{"compound": "rhombohedral ordered In₀.₄Ga₀.₆Sb", "space_group": "R3m", "method": "DFT-PBEsol", "volume per atom [Å³/atom]": 31.0}
{"compound": "Ta8CN7", "space_group": "Pm", "method": "PET-MAD-S 1.6 (machine-learned potential)", "lowest optical-branch frequency at the BZ center (negative for an imaginary mode) [cm-1]": 54.82}
{"compound": "InGaAl5As7", "space_group": "Cm", "system": "+1% uniaxial strain along [010]", "method": "PET-OMat-S (machine-learned potential)", "E_strain [meV per atom]": 0.687, "stress along the uniaxial loading direction (positive for tension) [GPa]": 0.921}
{"compound": "Zn3Sb2", "space_group": "P42/nmc", "method": "DFT-PBE", "crystal density [g/cm^3]": 5.680, "mean distance to the closest neighbouring atom [angstrom]": 2.663, "unit cell dimension a [angstrom]": 9.160, "length of lattice vector c [angstrom]": 12.26, "average distance from the Sb site to its first coordination shell [angstrom]": 2.726, "lab value": "Zn3Sb2 (orthorhombic): density 6.33 g/cm³"}